Simulation summary

* Nb$_{6}$FeAs$_{2}$ [P31m], point defect V$_{Nb}^{0}$ (12-fold site), supercell size: 27 atoms: DFT (r2SCAN) density of states within about 0.4 eV of the Fermi level 0.620 states/eV per atom